We ran r2SCAN ΔSCF on a defect pair of substitutional Ge on the Zr site and substitutional N on the O site (Ge_Zr–N_O) in monoclinic ZrO2 (charge -1, on the O site with 4 Zr at 2.15 to 2.27 Å, atom: N with 1 Ge at 1.87 Å and 3 Zr at 2.23 to 2.42 Å, part of the defect) (remark: such values missed their lab check) and found that its N 1s core-level binding energy shift relative to substitutional N on the O site in charge state -1 is 0.72 eV, its N 1s initial-state CLS vs. N_O (q = -1) is 0.79 eV and its core-hole screening contribution to the N 1s binding-energy shift with respect to substitutional N_O with charge -1 is -0.07 eV.